## SmTb2YN4 (space group #10)
r2SCAN results
remark: 4f levels left out
energy above hull: 7 meV/atom
density: 8.38 g/cm³